DFT results

Al2AsP [P-4m2], 1 + 1 superlattice by PET-OMAD-S (machine-learned potential) → average volume per atom 21.6 Å³/atom